PBEsol gives Ta2Co2Al (space group P4/mbm) (+3% biaxial strain in the (001) plane, other dimensions held) (remark: doubtful) a ΔE vs. the undeformed cell of 33.63 meV per atom. MACE-MPA-0 (machine-learned potential) gives Y3ScO6 (space group R-3) (+4.5% uniaxial strain along [0001]) a ΔE vs. the undeformed cell of 11.15 meV per atom and a uniaxial stress (+ tensile, − compressive) of 5.694 GPa.